First-principles data

Calculations on MgCoSiO4 (space group Pnma) with r2SCAN+U yield a me* of 9.40 mₑ. With r2SCAN+U, we obtain for MgFe11O18 (space group #1) an electron effective mass for density of states calculations of 5.3 mₑ, an effective conduction band density of states (300 K) of 3.1e+20 per cm³, a separation between the lowest conduction band and the next one of the same spin of 2.17 eV, an exchange splitting between the conduction band minima of the two spin channels of 2.07 eV, an effective hole mass of 3.6 mₑ and an effective hole mass for density of states calculations of 4.1 mₑ. With DFT (r2SCAN), we obtain for Sc5SnSi2 (space group #140) a mean atomic volume of 20.9 Å3/atom. Calculations on FrMnF3 (space group #221) with r2SCAN+U yield a spacing between the uppermost valence band and the next one of like spin of 0.00 eV. Calculations on NaUI4Br2 (space group #5) with r2SCAN+U yield a spacing between the uppermost valence band and the next one of like spin of 0.00 eV. With r2SCAN+rVV10, we obtain for Tl2Te3 (space group Cc) a conduction-band effective mass along b of 0.52 mₑ, a me* at 10° from c of 0.55 mₑ and an effective mass of electrons at an angle of 10° to the normal of the (100) plane of 0.88 mₑ. Calculations on LaRuIr2Ga4 (space group R-3m) with DFT (r2SCAN) yield an optical dielectric constant (real part, 633 nm) of 0.95 and an imaginary part of the relative permittivity at 633 nm of 15. Calculations on Ca2AgGa7 (space group P4mm) with DFT (r2SCAN) yield a spectral reflectance R(λ) at 450 nm of 62 %, a spectral reflectance R(λ) at 550 nm of 59 %, a spectral reflectance R(λ) at 633 nm of 62 % and a spectral reflectance R(λ) at 650 nm of 63 %. Calculations on Sc4HfAs5 (space group #71) with DFT (r2SCAN) yield a perceptual lightness L* of 70, a CIELAB a* of -2, a CIELAB b* of 0.00 and a colour coordinate C* (CIELAB) of 2. With DFT (r2SCAN), we obtain for Ti2NbP (space group Cmcm) an optical dielectric constant (real part, 633 nm) of 2.1 and an imaginary part of the relative permittivity at 633 nm of 21. Calculations on LaMgSn (space group #194) with DFT (r2SCAN) yield a lanthanum electric field gradient (Vzz) of -4.45 ×10²¹ V/m², an asymmetry parameter of the electric field gradient at La of 0.00, a size of the La NMR quadrupolar coupling CQ of 22.2 MHz, a highest ν_NQR(La) of 4.75 MHz, a magnesium electric field gradient (Vzz) of 1.90 ×10²¹ V/m² and an asymmetry parameter of the electric field gradient at Mg of 0.00. With r2SCAN+rVV10, we obtain for ZnInGaTe4 (space group I-4) an E_form of -0.46 eV per atom. Calculations on Cu2MnTe2 (space group #216) with r2SCAN shifted to the HSE06 gap yield a refractive index n (λ → ∞) of 3.38, an ε∞ of 11.4, an optical constant n at 589 nm of 3.81, a direct absorption onset at α = 1 μm⁻¹ of 1.55 eV, a theoretical offset of the absorption onset above the band gap of 0.03 eV and a direct absorption onset at α = 10 μm⁻¹ of 1.79 eV. With r2SCAN+rVV10, we obtain for CeInSe2 (space group #166) a me* of 13.00 mₑ. With DFT (r2SCAN), we obtain for Y3Ag3TeS8 (space group R-3m) a me* of 0.46 mₑ. With r2SCAN+rVV10, we obtain for Pb2CdSnCl8 (space group #10) a Pb 6s orbital occupancy per atom of 2.0, a normalized first moment of the occupied Pb 6s projected density of states about the VBM of -6.53 eV, a Pb 6p orbital occupancy per atom of 1.2, a Cd 4d orbital occupancy per atom of 10, a normalized first moment of the occupied Cd 4d projected density of states about the VBM of -7.72 eV and a Sn 5s orbital occupancy per atom of 2.0.